Calculated properties

scalar-relativistic Hartree-Fock predicts that the Fe + Ba system (two neutral atoms in free space) (lowest-lying state found, unrestricted orbitals) (remark: unlike r2SCAN's) has a 2M_S at R = 1.8 Å of 4 and a 2M_S at R = 2 Å of 4. r²SCAN+rVV10 predicts that polar orthorhombic (Pca21) Hf0.5Zr0.5O2 with La on 12.5% of the cation sites and Nb on 12.5% of the cation sites (cell relaxed to zero stress, single Hf12Zr12La4Nb4O64 SQS, all units switched together via the tetragonal structure) (remark: this method missed its lab check; real films switch at far lower fields) has an intrinsic coercive field from the maximum slope of the switching path, forward of 4.0 MV/cm and a backward intrinsic coercive field (maximum-slope estimate from the switching path) of 6.6 MV/cm. PBEsol + non-self-consistent spin-orbit coupling on rescaled r²SCAN geometries predicts that an unsupported nanowire of diameter 1.04 nm with its axis along [110], made of W in Im-3m (temperature 300 K, axial current flow, 24 atoms in the 1D unit cell) (remark: not checked against measurements; run without spin, though it may be magnetic) has a ballistic conductance Gb with EF shifted by -0.2 eV of 4.91 G₀, a ballistic conductance Gb with EF shifted by -0.1 eV of 5.49 G₀, a ballistic conductance Gb with EF shifted by +0.1 eV of 5.76 G₀ and a ballistic conductance Gb with EF shifted by +0.2 eV of 5.04 G₀. rev-vdW-DF2 predicts that a coherent epitaxial Mg film on Mo(100) (remark: the same calculation in r2SCAN+rVV10 missed its lab check on wetting) has an energy cost per film atom of growing monolayer 1 from strain-free bulk metal (negative when wetting is favoured) of -1.19 eV, an incremental formation energy per atom of layer 2 vs. unstrained bulk metal of 0.02 eV, an incremental formation energy per atom of layer 3 vs. unstrained bulk metal of 0.05 eV, a formation energy of the first monolayer per unit area, from the bulk metal and the bare substrate of -1.92 J/m², a −E_ads per atom for the first monolayer, relative to free atoms (positive = bound) of 2.56 eV and an E_buried − E_overlayer per film atom, for the first monolayer under the top substrate layer of 2.91 eV. r²SCAN+rVV10 gives the band of the Ru-S stretch of S bonded to C and three Ru (the lower in wavenumber of 2 such; one mode per cell) at the reacting site after the step EtSH → SEt* + H* (EtSH dissociates at a bond to H) on bare Ru(0001) (1.0 nm² cell) (remark: not checked against measurements; the product may have lower forms) an out-of-plane IR intensity per cell of 0.1 km/mol. ωB97X-D3(BJ) gives gaseous HfCl4(NMe3)⁺ (doublet, in loosely held pieces, cation of: tetrachloro(trimethylamine)hafnium) a shortest hafnium–chlorine distance of 2.294 Å and a R_Hf–N of 4.161 Å. transition-state theory on ωB97M(2)//PBE0-D3(BJ) with Lindemann falloff gives the gas-phase reaction Al(CH3CH(CH3)O)I2 → Al(CH3)I2 + CH3CHO (remark: the same calculation in ωB97M-V missed its lab check on main-group rates; the saddle lies below the separated products) a log10(k/s⁻¹) at 300 °C and 100 Pa N2 of -0.9. binary-encounter-Bethe (BEB) theory on Hartree-Fock orbitals with an ωB97M-V threshold gives gaseous Mo(MeCp)(CO) (name: carbonyl(methylcyclopentadienyl)molybdenum) (remark: not checked against measurements; Hartree-Fock's electronic state may differ from DFT's; a ground state's spin is unsure) a σ_max (total electron-impact ionization) of 22.0 Å² and an electron energy E_max at peak ionization cross section of 74 eV. DFT (r2SCAN) gives a Zn atom (neighbours O at 1.95, 2.02, 2.04 and 2.24 Å; H at 1.82 Å; nearest metal In at 2.93 Å; 1.82 Å from the defect) at an O vacancy holding two H (charge 0; as two H on metals; the missing O was bonded to 2 In, 1 Ga and 1 Zn; nearest metals In at 2.1 Å, Zn at 2.2 Å, Ga at 2.3 Å, In at 2.6 Å and Zn at 3.0 Å) in amorphous InGaZnO4 (remark: not checked against measurements; a learned potential made the glass; with the core hole its sign may differ) an initial-state Zn 1s binding energy relative to the average for zinc in the defect-free film of -0.09 eV and a Zn 1s BE shift (initial state only, same atom, defective minus pristine) of -0.01 eV. r²SCAN+rVV10 predicts that antipolar orthorhombic (Pbca) Hf0.5Zr0.5O2 with Ga on 6.25% of the cation sites and compensating vacancies on 1.56% of the O sites (clamped to the polar phase's (111) plane at +3% biaxial strain, in its own lowest orientation, one quasi-random Hf15Zr15Ga2O63 cell) has a V per cation of 34.22 Å3 and a mean of the two in-plane normal stresses (positive in tension) of 9.6 GPa. PBE0-D3(BJ)//ωB97X-D3(BJ) gives the gas-phase ion-pair process e⁻ + BF(NH2) → BF⁺ + NH2⁻ + e⁻ (remark: not checked against measurements) a thermochemical threshold at 0 K of 13.93 eV. ωB97M-V//ωB97X-D3(BJ) predicts that the gas-phase electron-impact dissociative ionization InClBr2 + e⁻ → Cl⁺ + InBr2 + 2e⁻ (remark: not checked against measurements) has a thermochemical threshold at 0 K of 16.65 eV. rev-vdW-DF2//r²SCAN+rVV10 predicts that the reaction [C6H5N]H* + HfCl4 → [C6H5N]HfCl3* + HCl at a full inhibitor layer of aniline (bound by aniline + OH* → C6H6N* + H2O; 2.3 per nm²) on hydroxylated (-111) surface of monoclinic ZrO2, with 4.5 bridging OH groups per nm² (surface cell area 1.33 nm²) (remark: not checked against measurements; a higher saddle may lie on the way; from a constrained structure, not a true saddle; the true top may be higher) has an energy of the transition state with respect to the separated reactants of -0.17 eV and an energy barrier with respect to the adsorbed state of 1.06 eV. r²SCAN+rVV10 gives a slab model of the orthorhombic Pca21 HfO2 (001) surface (free-standing, 6 cation layers) (polarized along c, with F⁻ and H⁺ adsorbed on the positive and negative surfaces respectively, each at a coverage of 1 per 26 Å²) (remark: not checked against measurements) a mean cation–F bond length for 2-coordinate F on the positively polarized surface of 2.24 Å, an average net atomic charge (Bader) of fluorine with 2 cation neighbors at the polarization's positive face of -0.78 e, a mean cation–O bond length for 2-coordinate O on the positively polarized surface of 2.01 Å, an average net atomic charge (Bader) of oxygen with 2 cation neighbors at the polarization's positive face of -1.29 e, a mean cation–O bond length for 3-coordinate O on the positively polarized surface of 2.16 Å and an average net atomic charge (Bader) of oxygen with 3 cation neighbors at the polarization's positive face of -1.25 e. PBE0-D3(BJ)/SMD//B3LYP-D4 with no outer waters gives the aqueous conversion of [Sn(HPO4)(OH)4(H2O)]²⁻ (octahedral, singlet, ligand bound by 1 phosphoryl O, protonated at phosphoryl O) to [Sn(HPO4)(OH)4]²⁻ (octahedral, singlet, ligand bound by 2 phosphoryl O, protonated at phosphoryl O) (balanced by liquid water; ligand, in any protonation state: phosphate) (remark: not checked against measurements) a standard ΔG at 25 °C of 8.1 kJ mol⁻¹. ωB97M-V//ωB97X-D3(BJ) gives gaseous Ru(PF3)2 (name: bis(trifluorophosphine)ruthenium) (remark: a ground state's spin is unsure) a ground-state multiplicity of 3. r²SCAN + T-matrix and Boltzmann transport gives B_Si in zinc blende Ge0.5Si0.5 in F-43m (ordered model, q = -1, n_def = 1×10²⁰ cm⁻³, without phonon-carrier scattering) (remark: this method missed its lab check on dopants that give free carriers; the real, disordered material conducts heat much less well) a relative decrease in lattice thermal conductivity κL at 300 K of 20 % and an additional thermal resistivity at 300 K of 2.0 m K/kW. ωB97X-D3(BJ) predicts that the gas-phase protolysis CoCp2 + CH3OH → Co(CH3O)Cp + CpH has a ΔS‡(298 K, 1 bar) relative to separated reactants on the doublet surface of -156.9 J/(mol K) and a zero-point energy correction to the activation enthalpy from separated reactants (doublet pathway) of -5.0 kJ mol⁻¹. r²SCAN-D4/SMD//B3LYP-D4 with no outer waters predicts that the aqueous conversion of [Co(H3SiO4)(OH)(H2O)4] (octahedral, quartet, ligand bound by 1 O, protonated at O ×3) to [Co(H3SiO4)(OH)(H2O)2] (tetrahedral, quartet, ligand bound by 1 O, protonated at O ×3) (balanced by liquid water; ligand, in any protonation state: silicate) (remark: not checked against measurements) has a standard ΔG at 25 °C of 7.5 kJ mol⁻¹. CCSD(T)-corrected RPA+rSE//r²SCAN+rVV10 predicts that HCl on Si(110) terminated by one H atom per surface Si atom (adsorbed as the whole molecule, 0.80 per square nanometre) (remark: not checked against measurements) has an energy of adsorption, negative when adsorption is favorable of -0.12 eV. DFT (r2SCAN) gives interstitial oxygen near the interface between amorphous HfO2 and the underlying amorphous In3GaZn2O8 (0.4 Å into the amorphous In3GaZn2O8 from interface 1, bonded to 1 Hf + 1 O + 2 Zn at charge 0, bonded to 2 In + 2 Zn at charge -2) (remark: one site in one model; shallow levels aren't counted) a q(EF = E_VBM), a-In3GaZn2O8 of 0.00 e and a most stable charge state when EF lies at the CBM of a-In3GaZn2O8 of -2 e. DFT (PBEsol) gives randomly located oxygen interstitial defects (O_i) in RuSi in Pm-3m (defect-to-lattice-site ratio 2.8:100) an rms displacement u_rms of atoms from their lattice sites of 0.14 Å, a largest principal strain against the perfect crystal at equal volume (in any cell, uncertain by up to 2 points) of 1.1 %, an average number of Si neighbors per interstitial atom of 2 and an average number of Ru neighbors per interstitial atom of 2. DFT (r2SCAN) predicts that Co at the Σ9 (111)/(-1-15)[1-10] asymmetric tilt grain boundary in fcc Cu (segregant areal density 1.0 nm^-2) (remark: this method missed its lab check; a lower structure may exist; the solute's site lies off the boundary plane) has a most negative segregation energy among the sites, from the most stable site in bulk Cu (negative = attractive) of -0.01 eV. r²SCAN-D4//ωB97X-D3(BJ) gives the gas-phase dissociative ionization e⁻ + CrCl3 → CrCl2⁺ + Cl + 2 e⁻ (remark: not checked against measurements) a thermochemical threshold at 0 K of 12.62 eV.